First-principles data

BiPbIn (Cm, monoclinic) by r2SCAN -> density of states within about 0.2 eV of the Fermi level 0.486 states/eV per atom, shear modulus (Hill average) 13.81 GPa, Young's modulus (Hill average) 37.13 GPa, Poisson's ratio (Hill average) 0.345, longitudinal speed of sound in a polycrystal 2.478 km/s, transverse speed of sound in a polycrystal 1.207 km/s
Al5Ni3PtIr (P4mm, tetragonal), +2.4% (001) biaxial strain by r2SCAN -> density of states within about 0.2 eV of the Fermi level 0.346 states/eV per atom, energy relative to the unstrained cell 8.513 meV/atom, mean in-plane stress, positive in tension 4.133 GPa
Rh3Cr2 (I4/mmm, tetragonal) by PBEsol -> density of states within about 0.2 eV of the Fermi level 0.968 states/eV per atom
TiV2CrC4 (R3m), -0.75% biaxial strain in the (0001) plane by vdW-DF2 -> density of states within about 0.2 eV of the Fermi level 0.514 states/eV per atom
Ga2ZnCuIr4 (P4/mmm, tetragonal) by HSE06 -> density of states within about 0.2 eV of the Fermi level 0.264 states/eV per atom
La4BiTe3 (Cmmm) by PBEsol -> density of states within about 0.2 eV of the Fermi level 0.580 states/eV per atom
DyAgSe2 (R-3m) by PBEsol (remark: doubtful) -> density of states within about 0.2 eV of the Fermi level 1.578 states/eV per atom
InPd4Ni (Cmmm, orthorhombic) by r2SCAN -> density of states within about 0.2 eV of the Fermi level 0.656 states/eV per atom, spin polarisation near the Fermi level -45.97 %, largest spin moment on one atom 0.855 μB
NiCo3Ta4 (Amm2, orthorhombic) by HSE06 -> density of states within about 0.2 eV of the Fermi level 0.563 states/eV per atom
LiNbPt2 (P4/mmm) by PBEsol -> density of states within about 0.2 eV of the Fermi level 0.587 states/eV per atom, mean Fermi velocity 5.751 10⁵ m/s, shear modulus (Hill average) 86.88 GPa, Young's modulus (Hill average) 219.1 GPa, elastic constant C11 297.4 GPa, elastic constant C12 100.3 GPa
TiGe2 (I4/mmm, tetragonal) by HSE06 -> density of states within about 0.2 eV of the Fermi level 0.710 states/eV per atom, mean Fermi velocity 5.610 10⁵ m/s
YFe2O (Imma, orthorhombic), -1% axial strain in the [010] direction by PBEsol -> density of states within about 0.2 eV of the Fermi level 0.535 states/eV per atom, spin polarisation near the Fermi level -44.12 %, largest spin moment on one atom 0.965 μB, uniaxial stress, positive in tension -4.174 GPa
SnVTiS6 (R3, rhombohedral) by BEEF-vdW -> density of states within about 0.2 eV of the Fermi level 0.308 states/eV per atom
TiNbPd4 (C2/m), on the lattice of TiVPd4 by LDA -> density of states within about 0.2 eV of the Fermi level 0.713 states/eV per atom
GaW2Ta (Ama2, orthorhombic), in the TaW2Sn lattice by SCAN -> density of states within about 0.2 eV of the Fermi level 0.391 states/eV per atom
Si5CSn4 (R3m), at 3 GPa by SCAN+rVV10 -> density of states within about 0.2 eV of the Fermi level 0.064 states/eV per atom
NiLaGe (P63/mmc, hexagonal) by r2SCAN -> density of states within about 0.2 eV of the Fermi level 0.974 states/eV per atom
Ni4PdPtFe2 (P4/mmm, tetragonal) by PBEsol -> density of states within about 0.2 eV of the Fermi level 0.807 states/eV per atom, spin polarisation near the Fermi level -60.33 %, largest spin moment on one atom 3.014 μB, magnetocrystalline anisotropy (positive for an easy axis) 0.032 meV/atom, magnetocrystalline anisotropy per volume (positive for an easy axis) 0.426 MJ/m³, orbital moment of the most magnetic element 0.066 μB
Au4PdY (F-43m, cubic) by PBEsol -> density of states within about 0.2 eV of the Fermi level 0.528 states/eV per atom, shear modulus (Hill average) 47.95 GPa, Young's modulus (Hill average) 129.8 GPa, energy relative to the R3m structure 60.43 meV/atom, Poisson's ratio (Hill average) 0.354, longitudinal speed of sound in a polycrystal 3.806 km/s
Cu4STe3 (P4mm, tetragonal) by vdW-DF-cx -> density of states within about 0.2 eV of the Fermi level 0.571 states/eV per atom
Ba2NbO4 (I4/mmm) by BEEF-vdW -> density of states within about 0.2 eV of the Fermi level 0.446 states/eV per atom
HfGe3 (Cmcm, orthorhombic) by HSE06 (remark: doubtful: the k-mesh, or the interpolation on it, may be too coarse) -> density of states within about 0.2 eV of the Fermi level 0.300 states/eV per atom
ScSi2 (P6/mmm, hexagonal) by r2SCAN-L -> density of states within about 0.2 eV of the Fermi level 0.615 states/eV per atom, mean Fermi velocity 6.039 10⁵ m/s, energy relative to the Cmcm structure 146.8 meV/atom
Sn4Ag3MgBa2 (P-4m2, tetragonal) by BEEF-vdW -> density of states within about 0.2 eV of the Fermi level 0.474 states/eV per atom